a-InGaO (In:Ga = 1:1), In atom (bonded to 5 O; 3.61 Å from the defect) at an O vacancy holding one H (charge +1; as H on metal; the missing O was bonded to 1 In and 2 Ga; nearest metals Ga at 1.8 Å, Ga at 2.2 Å, In at 2.5 Å, Ga at 2.8 Å and In at 3.6 Å) by LAK on r2SCAN geometries (remark: such values missed their lab check, which had only other elements; a learned potential made the glass) -> C_Q(¹¹⁵In) 162 MHz
RhSi (P213), Rh on Si's site by RPBE + defect scattering theory (remark: not checked against measurements; only the initial slope, as a whole at.% may add far less) -> dilute-limit defect resistivity per at.% 542 μΩ cm per at.%